First-principles data

Ga2AlAs3 in Cmc21, Cmc21 order with 44% unlike pairs
functional: HSE06
computed direct band gap: 1.742 eV
relative energy vs. the Cmc21 ordering with 33% heteroatomic pairs: 0.490 meV/atom

AgLi₂IrH₆ in P3̄m1, no. 164, +0.5% biaxial strain in the (0001) plane
functional: HSE06
computed direct band gap: 3.840 eV

Pb3ZnS4 in Pmn21
functional: PBEsol
computed direct band gap: 0.817 eV

HIrS2 in Pmn21
functional: HSE06+D3(BJ)
computed direct band gap: 1.814 eV
median photon energy hν for optical transitions: 4.869 eV